## monoclinic Na<sub>2</sub>Se<sub>3</sub>U (space group C2/m)
r2SCAN+U results
mean atomic volume: 26.5 Å³ per atom

## cotunnite HfO<sub>2</sub>
r2SCAN results
calculated direct band gap: 3.97 eV
measured: HfO2 (phase not stated): smallest direct gap 5.9 eV